At the HISS level, a nearest-neighbor As<sub>Si</sub>–C<sub>i</sub> pair in Si (spin state with total moment 0 μB for defect charge +1 and 1 μB for defect charge 0, metastable form of the defect at charge 0) (remark: such values missed their lab check) shows an emission width at 0 K (electron capture at charge +1) of 0.05 eV and an emission width at 0 K (hole capture at charge 0) of 0.16 eV.
According to r²SCAN+rVV10, SiCl<sub>2</sub> on the bare TiN(100) surface (0.86 intact molecules per nm²) has a deformation energy of the surface of 0.49 eV, a deformation energy of the adsorbate of 0.15 eV, an interaction energy of the deformed adsorbate and surface of -3.27 eV, a nonlocal dispersion term of the adsorption energy of -0.39 eV, a zero-point energy change on adsorption of 0.05 eV and a highest harmonic wavenumber of the adsorbate of 663 cm-1.
According to RPBE//rev-vdW-DF2, RuCp2 adsorbed on Ru(10-15) precovered with 1.8 (Cp) per nm² (slab cell with a surface area of 1.69 nm²) (remark: the same calculation in rev-vdW-DF2 missed its lab check on clean surfaces) has an adsorption energy (negative if bound) of 0.76 eV.
According to ωB97M-V/SMD//B3LYP-D4, the aqueous cleavage of the Si-N bond of Si(OH)3-NHSiH3 (a cluster model of silicon nitride) by water (helped by ethylenediamine) (3 further explicit waters, etchant at 1 mol/L, associative path) (remark: this method missed its lab check) has an electronic energy of the reactant complex relative to the separated reactants of -63.9 kJ/mol, an electronic energy of the first transition state relative to the separated reactants (Si-O forms and H transfer) of -16.2 kJ/mol, an electronic energy of the first intermediate relative to the separated reactants (adduct) of -44.0 kJ/mol, an electronic energy of the second transition state relative to the separated reactants (H transfer) of -3.3 kJ/mol, an electronic energy of the second intermediate relative to the separated reactants (adduct) of -53.1 kJ/mol and an electronic energy of the third transition state relative to the separated reactants (Si-N breaks) of -47.2 kJ/mol.
According to transition-state theory on HSE06-D3(BJ)//r²SCAN+rVV10, bis(ethylcyclopentadienyl)ruthenium adsorbed on a full inhibitor layer of (dimethylamino)trimethylsilane (bound by SiMe3(NMe2) + H* → SiC3H9* + C2H7N; 2.8 per nm²), less one molecule per cell, on Cu native-oxide surrogate, Cu<sub>2</sub>O(100) with 5.6 bridging OH per square nanometer (in-plane cell area 1.43 nm²) (remark: not checked against measurements; with estimated vibrations) has a Arrhenius activation energy of molecular desorption (250 °C) of 0.86 eV, a log10 of the rate constant of molecular desorption in s⁻¹ (150 °C) of 8.0, a log10 of the rate constant of molecular desorption in s⁻¹ (250 °C) of 10.0 and a log10 of the rate constant of molecular desorption in s⁻¹ (350 °C) of 11.3.
At the PBE0-D3(BJ)/SMD//B3LYP-D4 level, the aqueous-phase reaction between H<sub>2</sub>O and Hf(OH)<sub>3</sub>(OHfF(OH)<sub>2</sub>) producing HfF(OH)<sub>3</sub> and Hf(OH)<sub>4</sub> (1 molar in pure water, molecules treated as undissociated, explicit solvent omitted) (remark: checked against only a few measurements) shows a Gibbs energy of reaction at 25 °C of 5.6 kJ/mol.
According to r2SCAN, CSL Σ5 symmetric tilt grain boundary on (210), tilt axis [001], in fcc Ir (remark: not checked against measurements) has a work of separation of 5.07 J/m².
According to LAK on r²SCAN geometries, a Zn atom (bonded to 3 O and 1 H; to 4 O without the defect; 1.74 Å from the defect) at an O vacancy holding one H (charge +1; as H on metal; the missing O was bonded to 1 Ga and 3 Zn; nearest metals Zn at 1.8 Å, Zn at 1.9 Å, Zn at 2.3 Å, Ga at 2.8 Å and Zn at 3.3 Å) in amorphous mixed oxide of indium, gallium and zinc in the atomic proportions 1:3:6 (remark: such values missed their lab check; a learned potential made the glass) has a quadrupole coupling C_Q of ⁶⁷Zn of -15.3 MHz.
According to r²SCAN on HSE06 geometries, B on C's site next to O on C's site in 4H-SiC (P63mc) (4H polytype, charge 0, spin 1/2, on the hexagonal site of C and the quasi-cubic site of C, about Cs symmetry, nucleus: Si with 4 C at 1.88 to 1.89 Å, 2.91 Å from the atom with the most spin) has a net spin on the atom (in its Voronoi cell) of 0.028 electrons.
According to r²SCAN+rVV10, the reaction N-H* + HfCp(NMe2)3 → N-Hf(C5H5)(NMe2)2* + HNMe2 (HfCp(NMe2)3 = (cyclopentadienyl)tris(dimethylamido)hafnium) on AlN(0001) with 0.75 ML NH<sub>2</sub> + 0.25 ML NH<sub>3</sub> on the surface Al atoms (in-plane cell area 1.00 nm²) (remark: this method missed its lab check on barriers; the polar slab has an unscreened field; the product isn't quite the equation's) has an activation barrier (from the adsorbed state) of 2.22 eV and a transition-state energy (relative to the separated reactants) of 1.43 eV.
According to transition-state theory on r²SCAN+rVV10, tetrakis(dimethylamido)zirconium adsorbed on a full inhibitor layer of acetic acid (bound by AcOH + OH* → C2H3O2* + H2O; 3.4 per nm²) on amorphous SiO<sub>2</sub> with 4.1×10¹⁴ OH/cm² (in-plane cell area 1.45 nm²) (remark: not checked against measurements; one patch of a glass that a learned potential made; the slab has a lower form; with estimated vibrations) has a Arrhenius activation energy of molecular desorption (250 °C) of 0.97 eV, a log10 of the prefactor of molecular desorption in s⁻¹ (250 °C) of 22.2, a log10 of the rate constant of molecular desorption in s⁻¹ (150 °C) of 10.6 and a log10 of the rate constant of molecular desorption in s⁻¹ (250 °C) of 12.8.
At the RPBE//rev-vdW-DF2 level, MoF5 adsorbed on Si-terminated tetragonal MoSi2(112) precovered with 7.3 H per nm² (1.24 nm² cell) (remark: the same calculation in rev-vdW-DF2 missed its lab check on clean surfaces; the surface itself rearranges; the layer rearranges into a higher form than its reference, and a lower one may exist) shows an adsorption energy (negative if bound) of -1.07 eV and a change in adsorption energy from the clean surface (positive if weaker) of 0.66 eV.
According to r²SCAN with HSE06 band edges, a P<sub>Y</sub> center in C-type Y<sub>2</sub>O<sub>3</sub> (substitutional on Wyckoff letter d (multiplicity 24), surrounded by 6 oxygen atoms averaging 2.28 Å away) (remark: a further charge may be stable) has a highest stable charge of 2 e and a lowest stable charge of 0.00 e.
At the HSE06 on r²SCAN geometries level, SnO2 (P42/mnm) with Ta on 6.25% of the Sn sites (1.7×10²¹ cm⁻³) (periodic array of neutral dopants, at the undoped r2SCAN lattice, no spin-orbit coupling) (remark: not checked against measurements; one dopant per cell can't show mixed charge states) shows a number of free electrons per dopant of 1.
At the rev-vdW-DF2 level, the bimolecular surface step from Al(N(CH3)2)3* + RuCl4* to Al(N(CH3)2)3Cl* + RuCl3* on RuAl(100) terminated by Al atoms (remark: this method missed its lab check; the barrier may be too low, as DFT didn't follow the whole path; a lower minimum lies just before the saddle; only an estimate, as no saddle converged) shows an activation barrier from the separately adsorbed reactants of 0.34 eV.
At the r²SCAN-D4//PBE0-D3(BJ) level, the gas-phase reaction MoF5(NEtMe) → MoF5 + NEtMe (remark: not checked against measurements) shows a bond dissociation enthalpy at 298 K of 222.3 kJ/mol.